First-principles data

compound; space group; system; method; remark; result
AlCa2Rh(11-20); No. 160; 4.2 Å film; DFT-PBEsol; doubtful; average DOS within approximately ±0.2 eV of the Fermi level 0.564 states/eV per atom
Au4Pd3; Immm; -; PET-MAD-S 1.6 (machine-learned potential); -; formation energy from the elements -0.08 eV/atom
AsNb2Ti(110); No. 82; 14.4 Å film; SevenNet-l3i5 (machine-learned potential); -; E_surf 1.35 J/m^2
KNaCd2Sb2; P-3m1; Cs substituting for K, 1 in 4; DFT-r2SCAN; -; substitution energy -0.06 eV